First-principles data

Crystal	Space group	Case	Method	Result
tetragonal Ti₄ZrN₅	I4/m	uniaxially strained by -4.5% along [100], zero transverse strain	PBEsol	avg. NN distance rNN 2.029 Å; shortest N nearest-neighbour distance 1.986 Å; maximum distance from N to its first-shell neighbors 2.191 Å
PbZnO2	Pmma	on the lattice of SnZnO2	rVV10	avg. NN distance rNN 2.088 Å; average distance from the Pb site to its 4 nearest neighbors 2.349 Å
hexagonal NbMoN₂	P-6m2	uniaxially strained by +1.6% along [0001], zero transverse strain	PBE	avg. NN distance rNN 2.197 Å; shortest Mo nearest-neighbour distance 2.188 Å; maximum distance from Mo to its first-shell neighbors 2.188 Å
orthorhombic Nb₄CN₃	Cmmm	fixed Hf₄CN₃ cell	PBEsol	avg. NN distance rNN 2.228 Å; average distance from the Nb site to its 6 nearest neighbors 2.269 Å
RbLuTi2O6	Amm2	on the lattice of KLuTi2O6	PBE	avg. NN distance rNN 1.996 Å; average distance from the Rb site to its 20 nearest neighbors 3.106 Å
hexagonal Au₅Sr	P6/mmm	uniaxially strained by +1.5% along [0001], zero transverse strain	PBE	avg. NN distance rNN 2.933 Å; shortest Sr nearest-neighbour distance 3.285 Å; maximum distance from Sr to its first-shell neighbors 3.707 Å
PrCuO2	R-3m	+2% uniaxial strain along [1-100], other dimensions held	PBE	avg. NN distance rNN 1.972 Å; shortest O nearest-neighbour distance 1.828 Å; maximum distance from O to its first-shell neighbors 1.828 Å
trigonal Zn₃MgSe₂Te₂	P3m1	biaxially strained by +2.4% in the (0001) plane, cell otherwise fixed	PBEsol	avg. NN distance rNN 2.558 Å; shortest Te nearest-neighbour distance 2.635 Å; maximum distance from Te to its first-shell neighbors 2.824 Å
trigonal Sn₂Hf₃Se₆Te₄	P3m1	fixed Hf₃Ti₂Se₆Te₄ cell	PBE+D3(BJ)	avg. NN distance rNN 2.738 Å; average distance from the Sn site to its 6 nearest neighbors 2.846 Å
hexagonal InTiScC	P-6m2	+5.4% [0001]/[11-20] shear strain	PBEsol	avg. NN distance rNN 2.370 Å; shortest Ti nearest-neighbour distance 2.105 Å; maximum distance from Ti to its first-shell neighbors 2.116 Å
cubic SnTiPb₂O₆	Fm-3m	uniaxially strained by +2% along [110], zero transverse strain	PBE	avg. NN distance rNN 2.145 Å; shortest Pb nearest-neighbour distance 2.743 Å; maximum distance from Pb to its first-shell neighbors 3.011 Å
tetragonal Ni₆CoMn	P4/mmm	biaxially strained by +4.5% in the (001) plane, cell otherwise fixed	PBE	avg. NN distance rNN 2.550 Å; shortest Ni nearest-neighbour distance 2.530 Å; maximum distance from Ni to its first-shell neighbors 2.619 Å